Simulation summary

At the DFT-r2SCAN level, a Zn atom (bonded to 4 O; 3.07 Å from the defect) at an O vacancy (charge +2; the missing O was bonded to 2 In and 2 Zn; nearest metals In at 2.2 Å, In at 2.4 Å, Zn at 2.7 Å, Zn at 2.9 Å and Zn at 3.1 Å) in amorphous InGaZnO4 (cooled at 270 K/ps) (remark: such values missed their lab check; a learned potential made the glass) shows a quadrupole coupling C_Q of ⁶⁷Zn of 28.1 MHz and a field-gradient asymmetry η of 0.80.
According to DFT-r2SCAN, a Zn atom (bonded to 5 O; 3.10 Å from the defect) at interstitial H (charge -1; as H on metal; nearest metals Zn at 1.7 Å, In at 1.9 Å, In at 2.6 Å, Zn at 2.7 Å and In at 3.0 Å) in non-crystalline In–Ga–Zn oxide with [In]:[Ga]:[Zn] = 2:1:1 (remark: such values missed their lab check; a learned potential made the glass; usually not the lowest form at this charge) has a quadrupole coupling C_Q of ⁶⁷Zn of 23.8 MHz and a field-gradient asymmetry η of 0.36.